VWN2 [R-3m, #166] (with the lattice vectors of ZrWN2) was studied in DFT (PBEsol), where its mean nearest-neighbor separation equals 2.200 Å and its average nearest-neighbor distance at the 6-coordinate V site equals 2.191 Å.

CdGeSe2 [P-6m2, #187] was studied in r²SCAN+rVV10 (remark: doubtful: it includes the strain energy of another functional's geometry), where its ΔE_f equals -0.15 eV atom⁻¹.

Within optB88-vdW, Cs2SnPbCl6 [P4/mmm, #123] ((001) in-plane biaxial strain of +2%) is found to have an electron effective mass m* of 0.26 mₑ.

Within DFT (PBE), Sn2Bi2Se5 [Cm] is found to have a ΔE_f of -0.37 eV atom⁻¹.

ZrSi5N8 [R-3m, #166] was studied in DFT (PBE), where its calculated density equals 4.328 g/cm3, its mean nearest-neighbor separation equals 1.853 Å, its a equals 5.679 Å, its c-axis lattice parameter equals 14.16 Å and its average nearest-neighbor distance at the 6-coordinate Zr site equals 2.104 Å.

Within SevenNet-0 (machine-learned potential), K6O2BrI [P4/mmm, #123] is found to have a bulk modulus B of 20 GPa.

LaGaSe3 [Pm-3m] was studied in PET-OMAD-S (machine-learned potential), where its bulk modulus B equals 68 GPa.

Within DFT-LDA, Ga2CO [P3m1, #156] is found to have a density of states N(E) averaged over approximately E_F ± 0.2 eV of 0.131 states/eV per atom.

Hf2ZrCN2 [Imm2, #44] was studied in PET-OMAD-S (machine-learned potential), where its frequency of the lowest Γ-point optical mode (negative values denote imaginary frequencies) equals 134.9 cm⁻¹.

Ge4Te3Se [R3m] was studied in DFT (PBE), where its volume per atom equals 28.0 A^3/atom.

Within DFT (PBE), HgZn6O7 [C2/m, #12] (remark: doubtful) is found to have a density of states N(E) averaged over approximately E_F ± 0.4 eV of 0.037 states/eV per atom.

A nanosheet of PbO was studied in HSE06 hybrid DFT, where its ionisation energy equals 5.27 eV.

Mn2AlO4 [Imma, #74] ((001) in-plane biaxial strain of +1.5%) was studied in DFT (PBE), where its E(ε) − E(0) equals 3.656 meV/atom and its mean in-plane stress σ_∥ (positive = tensile) equals 3.619 GPa.

Ca2HgSb [Fm-3m, #225] was studied in DFT (PBE) (remark: doubtful: it includes the strain energy of another functional's geometry), where its ΔE_f equals -0.72 eV atom⁻¹.

HfZrSiGeO8 [I-4m2, #119] was studied in SevenNet-0 (machine-learned potential), where its ΔE_f equals -2.87 eV atom⁻¹.

Sr2ZrRuO6 [P4/mmm, #123] was studied in DFT (PBEsol) (remark: not the ground state), where its density of states N(E) averaged over approximately E_F ± 0.2 eV equals 0.399 states/eV per atom and its spin polarisation in the vicinity of the Fermi level equals 11.41 %.